In3 Pu1 (Pm-3m, No. 221); LDA (VWN) (remark: not the ground state); average electron speed at the Fermi level: 1.485 10⁵ m/s
Co1 Fe1 Ni1 Pt1 (Pmmm, No. 47), +1% equibiaxial strain in (001); r²SCAN (remark: doubtful); average electron speed at the Fermi level: 4.648 10⁵ m/s